First-principles data

reaction NiCp(NO)* → Ni(Cp)* + NO* on Al-terminated NiAl(100) by RPBE//rev-vdW-DF2 (remark: this method puts whole depositions too far uphill; an adsorbate's ring lies on the surface, and has nearly left its metal) → reaction energy for separately adsorbed reactants and products -1.86 eV
O3(ads) → O2(ads) + O(ads) on Rh(211) at a CH2CHCH2 precoverage of 2.8 nm⁻², supercell area of 1.07 nm² by r2SCAN+rVV10//rev-vdW-DF2 (remark: not checked against measurements; an adsorbed state may be short-lived; it may split as it lands; the layer rearranges into a higher form than its reference, and a lower one may exist; the slab's lower magnetic state isn't used) → reaction energy for separately adsorbed reactants and products -2.59 eV